crystal & space group & functional & volume [Å³ per atom] \\
\hline
CrSbSe$_{4}$ & P2/m, monoclinic & r2SCAN+rVV10 & 23.7 \\
SrCaLa8Si6O26 & P3 & r2SCAN & 13.9 \\